Calculated properties

At the DFT-r2SCAN level, MnFe₇ (I4/mmm) shows a colour CIELAB (L*) of 75, a colour CIELAB (a*) of 0.00, a colour CIELAB (b*) of 3 and a colour CIELAB (C*) of 3.
At the DFT-r2SCAN level, W₂IrPt (Pmm2) shows a colour CIELAB (L*) of 77, a colour CIELAB (a*) of -1, a colour CIELAB (b*) of -2 and a colour CIELAB (C*) of 2.
At the DFT-r2SCAN level, Hf6PdTe2 (P-62m) shows a colour CIELAB (L*) of 77, a colour CIELAB (a*) of 1, a colour CIELAB (b*) of 3 and a colour CIELAB (C*) of 3.
At the DFT-r2SCAN level, SrPdH₃ (Pm3̄m) shows a colour CIELAB (L*) of 65, a colour CIELAB (a*) of 53, a colour CIELAB (b*) of 36 and a colour CIELAB (C*) of 64.
At the DFT-r2SCAN level, SrPd₃AuIn (P6̄m2) shows a colour CIELAB (L*) of 80, a colour CIELAB (a*) of -1, a colour CIELAB (b*) of 4 and a colour CIELAB (C*) of 4.
According to DFT-r2SCAN, ScRhSn₂ (Cmcm) has a colour CIELAB (L*) of 74, a colour CIELAB (a*) of 3, a colour CIELAB (b*) of 0.00 and a colour CIELAB (C*) of 3.
At the DFT-r2SCAN level, YMgCu₂ (Amm2) shows a colour CIELAB (L*) of 83, a colour CIELAB (a*) of 2, a colour CIELAB (b*) of 7 and a colour CIELAB (C*) of 7.
According to DFT-r2SCAN, ordered Rh₂As₀.₅P₀.₅ (P4/mmm) has a colour CIELAB (L*) of 76, a colour CIELAB (a*) of -3, a colour CIELAB (b*) of 1 and a colour CIELAB (C*) of 3.
At the r2SCAN+rVV10 level, Sr₂GaSnBi (Pmmn) shows a colour CIELAB (L*) of 72, a colour CIELAB (a*) of -1, a colour CIELAB (b*) of 6 and a colour CIELAB (C*) of 6.
According to r2SCAN+rVV10, InGeTe₃ (P2₁/m) has a colour CIELAB (L*) of 73, a colour CIELAB (a*) of 0.00, a colour CIELAB (b*) of -1 and a colour CIELAB (C*) of 1.
According to DFT-r2SCAN, ScPtGaAl (Cmc2₁) has a colour CIELAB (L*) of 78, a colour CIELAB (a*) of 1, a colour CIELAB (b*) of 5 and a colour CIELAB (C*) of 5.
At the DFT-r2SCAN level, Y₄NiRu₂ (R3̄m) shows a colour CIELAB (L*) of 76, a colour CIELAB (a*) of 2, a colour CIELAB (b*) of 5 and a colour CIELAB (C*) of 6.
According to DFT-r2SCAN, Sc3RhIn2AlGe2 (Amm2) has a colour CIELAB (L*) of 75, a colour CIELAB (a*) of 0.00, a colour CIELAB (b*) of -3 and a colour CIELAB (C*) of 3.
According to DFT-r2SCAN, NbPt₈Al₂ (C2/m) has a colour CIELAB (L*) of 82, a colour CIELAB (a*) of -1, a colour CIELAB (b*) of 0.00 and a colour CIELAB (C*) of 1.
At the DFT-r2SCAN level, ScZr₄N₄ (I4/m) shows a colour CIELAB (L*) of 85, a colour CIELAB (a*) of -4, a colour CIELAB (b*) of 10 and a colour CIELAB (C*) of 10.
According to DFT-r2SCAN, CaNi3Si2 (C2/m) has a colour CIELAB (L*) of 80, a colour CIELAB (a*) of 1, a colour CIELAB (b*) of 8 and a colour CIELAB (C*) of 8.
According to DFT-r2SCAN, Ni2CoS4 (Imma) has a colour CIELAB (L*) of 77, a colour CIELAB (a*) of -1, a colour CIELAB (b*) of 3 and a colour CIELAB (C*) of 3.
At the DFT-r2SCAN level, ScNi₄In (F4̄3m) shows a colour CIELAB (L*) of 77, a colour CIELAB (a*) of 2, a colour CIELAB (b*) of 3 and a colour CIELAB (C*) of 4.
At the DFT-r2SCAN level, EuRh3B2 (P6/mmm) shows a colour CIELAB (L*) of 76, a colour CIELAB (a*) of 0.00, a colour CIELAB (b*) of 8 and a colour CIELAB (C*) of 8.
At the DFT-r2SCAN level, Sc₃RhCu (Cmcm) shows a colour CIELAB (L*) of 71, a colour CIELAB (a*) of 4, a colour CIELAB (b*) of 12 and a colour CIELAB (C*) of 13.
According to DFT-r2SCAN, YAg₂Al₃ (P6/mmm) has a colour CIELAB (L*) of 82, a colour CIELAB (a*) of -2, a colour CIELAB (b*) of 3 and a colour CIELAB (C*) of 4.
At the DFT-r2SCAN level, YRuIrGe2 (I-4m2) shows a colour CIELAB (L*) of 72, a colour CIELAB (a*) of 0.00, a colour CIELAB (b*) of 5 and a colour CIELAB (C*) of 5.
At the DFT-r2SCAN level, Zr₃RhPd₂ (Cmmm) shows a colour CIELAB (L*) of 76, a colour CIELAB (a*) of 3, a colour CIELAB (b*) of 15 and a colour CIELAB (C*) of 15.
At the DFT-r2SCAN level, PdPt₃In₄ (R3) shows a colour CIELAB (L*) of 81, a colour CIELAB (a*) of 0.00, a colour CIELAB (b*) of 4 and a colour CIELAB (C*) of 4.
At the DFT-r2SCAN level, Ca₂Pd₄Zn₅ (Fmmm) shows a colour CIELAB (L*) of 83, a colour CIELAB (a*) of 2, a colour CIELAB (b*) of 11 and a colour CIELAB (C*) of 12.
At the DFT-r2SCAN level, CaPd₆Bi₆ (Immm) shows a colour CIELAB (L*) of 83, a colour CIELAB (a*) of -1, a colour CIELAB (b*) of 7 and a colour CIELAB (C*) of 7.
According to DFT-r2SCAN, BaCaAg₂Au₂ (P3̄m1) has a colour CIELAB (L*) of 82, a colour CIELAB (a*) of -3, a colour CIELAB (b*) of 3 and a colour CIELAB (C*) of 4.
According to DFT-r2SCAN, La₃InAl₂ (P3̄m1) has a colour CIELAB (L*) of 81, a colour CIELAB (a*) of -2, a colour CIELAB (b*) of -5 and a colour CIELAB (C*) of 6.
According to DFT-r2SCAN, SrPtCu₂ (Pmmn) has a colour CIELAB (L*) of 77, a colour CIELAB (a*) of 2, a colour CIELAB (b*) of 2 and a colour CIELAB (C*) of 3.
At the DFT-r2SCAN level, La3Pt8Ge3 (C2/m) shows a colour CIELAB (L*) of 75, a colour CIELAB (a*) of 2, a colour CIELAB (b*) of 2 and a colour CIELAB (C*) of 3.
According to DFT-r2SCAN, Sc6As3PS2 (C2/m) has a colour CIELAB (L*) of 65, a colour CIELAB (a*) of -1, a colour CIELAB (b*) of -2 and a colour CIELAB (C*) of 2.
According to DFT-r2SCAN, Mg3Cu13 (P4mm) has a colour CIELAB (L*) of 88, a colour CIELAB (a*) of 2, a colour CIELAB (b*) of 22 and a colour CIELAB (C*) of 22.